Computed values

In the lab, bulk CaSe (NaCl type, Fm-3m) shows a band gap of 3.85 eV (single crystal, 2 K, indirect, X conduction band to Γ valence band).
Task: estimate the HSE06@PBE result for the (001) surface of rock-salt CaSe (Fm-3m) (8.9 Å film).
Answer: calculated electronic band gap 3.44 eV

Q: What does GGA-PBEsol give for MnBiRu2O6 (R3)?
A: The E_form is -1.02 eV atom⁻¹.

Task: estimate the GGA-PBEsol result for the neutral Ge vacancy (VGe) (site 4 of 7) in Ge7Si5 (No. 156) (48-atom cell, Ge-rich growth conditions) (remark: doubtful).
Answer: defect formation energy 2.19 eV

Task: estimate the GGA-PBEsol result for YLaSiGeO7 (No. 1).
Answer: density 4.704 g/cm^3, mean distance to the closest neighbouring atom 1.796 angstrom, cell parameter a 4.821 angstrom, unit-cell edge length b 5.795 angstrom, c lattice constant 5.851 angstrom and average distance from Si to its 4 nearest neighbors 1.648 angstrom

Q: What does r²SCAN give for a (001)-oriented surface of Co2GeSi (No. 4) (film 9.0 angstroms in thickness)?
A: The γ_surf is 2.01 J m⁻².

Task: estimate the rev-vdW-DF2 result for a substitutional I impurity at the Te site (ITe) in WTiSe2Te2 (No. 187) (1 in every 8 substituted).
Answer: cell parameter a 3.503 angstrom, c lattice constant 13.22 angstrom, ⟨dNN⟩ (dopant site, 3-fold coordination) 2.750 angstrom and atomic volume change ΔΩ/Ω0 -0.124 %

Task: estimate the GGA-PBE result for a (100)-oriented surface of SrNi2As2 (No. 139) (film 6.2 angstroms in thickness).
Answer: workfunction 3.78 eV

Experiment gives unstrained AgInS2 (phase not stated) a band gap of 1.9 eV.
Q: What does GGA-PBEsol give for AIS (No. 43) (with -1% equibiaxial strain applied parallel to (110))?
A: The calculated largest gap near EF is 0.264 eV and the calculated energy of the lowest unoccupied state relative to the highest occupied state is 0.264 eV.

Task: estimate the HSE06@PBE result for ZnCd3S4 (No. 215).
Answer: calculated electronic band gap 2.37 eV

Q: What does r²SCAN give for Mo4S5Te3 (No. 6) (remark: doubtful)?
A: The average electron effective mass is 0.64 mₑ.

Task: estimate the GGA-PBE result for the neutral Ba vacancy (VBa) (14-fold site) in Ba5Al5Pb (No. 187) (33-atom supercell).
Answer: mean radial displacement of the defect's first coordination shell (positive outward) -0.124 angstrom and displacement d_max of the most displaced host atom 0.626 angstrom

Task: estimate the MACE-MPA-0 (machine-learned potential) result for BiSb3S2Te4 (Cm).
Answer: cell volume per atom 33.8 Å³/atom

Q: What does r²SCAN give for a (110)-oriented surface of TiRu2Al (No. 123) (film 8.5 angstroms in thickness)?
A: The workfunction is 4.59 eV.

Q: What does GGA-PBEsol give for a (010)-oriented surface of Mn2Fe3 (No. 69) (film 7.8 angstroms in thickness)?
A: The density of states within about 0.2 eV of the Fermi energy is 1.390 states/eV per atom, the DOS spin polarization near EF is 27.06 % and the maximum spin magnetic moment on a single atom is 2.431 μ_B.

Q: What does GGA-PBEsol give for a neutral Cu vacancy (next to 12 Cu) in Cu3Ge (P-6m2) (36-atom cell, Cu-rich) (remark: doubtful)?
A: The defect formation energy is 1.35 eV.

Task: estimate the GGA-PBE result for a substitutional Sc impurity at the W site (ScW) in WMoS2Se2 (No. 187) (1 in every 4 substituted) (remark: doubtful: it includes the strain energy of another functional's geometry).
Answer: substitution energy -0.16 eV